Simulation summary

Formula & Symmetry & experiment & Method & Result \\
\hline
YHfZr$_7$Al$_3$ & Cmmm & - & DFT (r2SCAN) & E$_{form}$ -0.3 eV atom⁻¹ \\
MgAl$_2$O$_4$(110)/ZnAl$_2$O$_4$(110) interface & - & - & r2SCAN+rVV10 & interface separation energy 4.82 J/m^2; shortest distance across the interface 1.91 angstrom; interface dipole Δ -1.06 eV \\
NiAl3 & Pnma & Young's modulus = 138 GPa (single crystal, whisker, along its axis, median) & DFT (PBEsol) & modulus of rigidity 71 GPa; elastic modulus 179 GPa \\
Co$_{20}$Al$_3$B$_6$ & Fm$\bar{3}$m & - & DFT (r2SCAN) & volume 10 Å³ per atom \\
In$_{0.75}$Al$_{0.1875}$Ga$_{0.0625}$As/In$_{0.1875}$Al$_{0.8125}$As$_{0.125}$Sb$_{0.875}$ heterojunction, strained to In$_{0.875}$Al$_{0.125}$As (001) & - & - & HSE06+SOC & CBO (In$_{0.1875}$Al$_{0.8125}$As$_{0.125}$Sb$_{0.875}$ relative to In$_{0.75}$Al$_{0.1875}$Ga$_{0.0625}$As) 1.05 eV; VBO (In$_{0.75}$Al$_{0.1875}$Ga$_{0.0625}$As relative to In$_{0.1875}$Al$_{0.8125}$As$_{0.125}$Sb$_{0.875}$) -0.419 eV; calculated band gap E$_g$ of In$_{0.75}$Al$_{0.1875}$Ga$_{0.0625}$As 0.651 eV; calculated band gap E$_g$ of In$_{0.1875}$Al$_{0.8125}$As$_{0.125}$Sb$_{0.875}$ 1.28 eV \\
Fm-3m CdF2(110) on Fddd Sc2Se3(001) & - & - & r2SCAN+rVV10 & interface separation energy 1.25 J/m^2; shortest distance across the interface 2.05 angstrom; interface dipole Δ -1.31 eV \\
Hf$_6$CoGeSb & P$\bar{6}$ & - & DFT (r2SCAN) & modulus of rigidity 75 GPa; elastic modulus 190 GPa \\
CaSn0.5Ge0.5O3/PbTiO3 on CaTiO3(001) & - & - & a dielectric-dependent hybrid+SOC & VBO (CaSn$_{0.5}$Ge$_{0.5}$O$_3$ relative to PbTiO$_3$) -2.10 eV; calculated band gap E$_g$ of CaSn$_{0.5}$Ge$_{0.5}$O$_3$ 5.02 eV; calculated band gap E$_g$ of PbTiO$_3$ 2.16 eV \\
Cs(110)/Sr$_3$SnO(110) interface & - & - & r2SCAN+rVV10 & interface separation energy 0.278 J/m^2; shortest distance across the interface 4.11 angstrom; contact potential difference (CPD) 0.264 eV \\
B$_6$As(0001)/CaCrO$_4$(110) stack & - & - & r2SCAN+rVV10 with HSE06 band edges & VBO (B$_6$As relative to CaCrO$_4$) 1.71 eV; CBO (B$_6$As relative to CaCrO$_4$) 1.54 eV \\
BaSnO$_3$(100)/Ba$_2$SnO$_4$(001) stack & - & - & r2SCAN+rVV10 with HSE06 band edges & VBO (BaSnO$_3$ relative to Ba$_2$SnO$_4$) -0.133 eV; CBO (BaSnO$_3$ relative to Ba$_2$SnO$_4$) -1.97 eV \\
Rh(110)/AlN(11$\bar{2}$0) interface & - & - & r2SCAN+rVV10 & shortest distance across the interface 2.06 angstrom; interface dipole Δ 0.105 eV \\